NiCuIn4 (P4/mmm), on the lattice of NiAuIn4 by DFT (PBEsol) → calculated band-gap energy 0.00 eV